Formula & Space group & Theory & Result \\
\hline
GaPTeSe3 & P1 & r²SCAN + SOC & SOC-induced valence-band spin splitting 19 meV; linear-in-k valence-band spin-splitting parameter 0.30 eV Å; spin splitting of the conduction band 0.00 meV; spin-splitting coefficient α for conduction electrons 0.18 eV Å \\
Ba2SrGe12O27 & C2 & DFT-r2SCAN & energy above the convex hull 1 meV atom⁻¹; cohesive energy of the solid 5.16 eV atom⁻¹; mass density 5.02 g/cm3 \\